DFT results

crystal	case	functional	remark	⁷¹Ga quadrupole coupling C_Q (eQV_zz/h) [MHz]	η_Q
reduced-density amorphous InGaZnO₄ (ρ = 4.75 g cm⁻³)	Ga atom (bonded to 4 O; 3.24 Å from the defect) at interstitial H (charge -1; as H on metal; nearest metals In at 1.7 Å, In at 3.0 Å, Ga at 3.2 Å, In at 3.3 Å and Zn at 3.6 Å)	r2SCAN	such values missed their lab check; a learned potential made the glass; usually not the lowest form at this charge	-15.0	0.85